r2SCAN shifted to the HSE06 gap with spin–orbit coupling run on NaAlPo2 [I4/mcm] finished: long-wavelength refractive index = 3.05, ε_inf = 9.32, refractive index at a wavelength of 589 nm = 3.96, birefringence Δn at long wavelengths = 0.361, Δn at 589 nm = 0.802, absorption threshold for vertical transitions at α = 1 μm⁻¹ = 1.31 eV
r2SCAN+rVV10 run on C4H2N3O4Rb [P21/c] finished: N–H nearest-neighbor distance = 1.04 Å, O–H nearest-neighbor distance = 1.04 Å, C–O nearest-neighbor distance = 1.22 Å, smallest nitrogen–nitrogen separation d_min = 1.31 Å, C–N nearest-neighbor distance = 1.34 Å, Rb–O nearest-neighbor distance = 2.90 Å
r2SCAN+rVV10 run on BaScAs [P4/nmm] finished: ρλ along the worst axis = 45.9 ×10⁻¹⁶ Ω m², charge-current spin polarization Pj = 14 %
DFT (r2SCAN) run on InLaSr [P3m1] finished: heat of formation = -0.43 eV per atom
DFT (r2SCAN) run on Hf2ZrTaCo8 [R3m] finished: zz component of the Zr electric-field-gradient tensor in its principal axis system = 1.63 ×10²¹ V/m², EFG asymmetry parameter η at the Zr site = 0.00, Zr NQCC (absolute value) = 6.92 MHz, Zr NQR frequency ν_NQR (highest line) = 2.08 MHz, zz component of the Ta electric-field-gradient tensor in its principal axis system = -0.78 ×10²¹ V/m², EFG asymmetry parameter η at the Ta site = 0.00
DFT (r2SCAN) run on FSSr [C2/m] finished: 11 component of the elastic stiffness tensor in Voigt notation = 98.9 GPa, 12 component of the elastic stiffness tensor in Voigt notation = 35.3 GPa, 13 component of the elastic stiffness tensor in Voigt notation = 33.5 GPa, 22 component of the elastic stiffness tensor in Voigt notation = 109 GPa, 23 component of the elastic stiffness tensor in Voigt notation = 36.3 GPa, 33 component of the elastic stiffness tensor in Voigt notation = 64.8 GPa
DFT (r2SCAN) run on Nb2Cr3Ru [P63/mmc] finished: average QTAIM atomic volume of Nb = 15.1 Å^3, average QTAIM atomic volume of Cr = 12.6 Å^3, average QTAIM atomic volume of Ru = 19.1 Å^3
DFT (r2SCAN) run on Sc6Se4Sn [Cmcm] finished: average QTAIM atomic volume of Sc = 13.3 Å^3, average QTAIM atomic volume of Sn = 40.6 Å^3, average QTAIM atomic volume of Se = 29.2 Å^3